At the hybrid DFT (HSE06) level, V2Al [I4/mcm] (remark: doubtful) shows a ΔE (vs. I4/mmm phase) of 263.6 meV per atom.
At the DFT-PBEsol level, cubic Ca2AlTaO6 [No. 225] shows a shear modulus (VRH average) of 109.7 GPa, a VRH Young's modulus of 275.9 GPa, an elastic stiffness c11 of 350.2 GPa, an elastic stiffness c12 of 108.9 GPa and an elastic stiffness c44 of 103.0 GPa.
According to DFT (r2SCAN), trigonal Y3P2Bi [No. 164] (at 4 gigapascals) has a volume per atom of 24 Å³ per atom.
At the TM level, orthorhombic Ir3Fe3Pt [No. 63] shows an average DOS within approximately ±0.4 eV of the Fermi level of 0.999 states/eV per atom and a largest local magnetic moment (spin contribution) of 2.797 μ_B.